Simulation summary

crystal, system, method, remark, result
the reaction (CH3)2NNH2* → N(CH3)2* + NH2* on Ru(0001) precovered with 1.9 chd per nm², "1.59 nm² cell, chd: 1,3-cyclohexadiene", r2SCAN+rVV10//rev-vdW-DF2, the same calculation in rev-vdW-DF2 missed its lab check on clean surfaces' barriers; any barrier to entering the layer is left out, E_TS relative to the gas-phase reactant -0.96 eV
C2H6* dissociation to 2 CH3* on Rh(100), -, RPBE//rev-vdW-DF2, -, E_TS relative to the gas-phase reactant 2.24 eV
elementary step CH3CH(CH3)OH* → CH3CH(CH3)O* + H* on Cl-covered Ir(111) with 7.8 preadsorbed Cl atoms per nm², slab area 1.03 × 10⁻¹⁴ cm² per cell, optB88-vdW//rev-vdW-DF2, "the same calculation in rev-vdW-DF2 missed its lab check on clean surfaces' barriers; the barrier may be too high, as the path starts above the reactants' lowest state; the search may have missed a lower arrangement of the layer", "E_TS relative to the gas-phase reactant 0.70 eV; transition-state energy relative to that on the clean surface, both referenced to the gas phase 0.86 eV"
elementary step (CH3)3CNH2* → CH3C(CH2)(CH3)NH2* + H* on F-covered Mo(110) with 10.7 preadsorbed F atoms per nm², slab area 1.12 × 10⁻¹⁴ cm² per cell, r2SCAN+rVV10//rev-vdW-DF2, "the same calculation in rev-vdW-DF2 missed its lab check on clean surfaces' barriers; the layer has a lower arrangement that the search missed; the layer rearranges into a higher form than its reference, and a lower one may exist; any barrier to entering the layer is left out", E_TS relative to the gas-phase reactant -0.80 eV